Q: What does r2SCAN give for Rh2Se3 in Pbcn, no. 60?
A: The computed band gap is 0.00 eV.

Task: estimate the HSE06 result for alpha-CsSb in P2_12_12_1, no. 19.
Answer: computed band gap 1.09 eV
Experimentally, it has a band gap of 0.8 eV.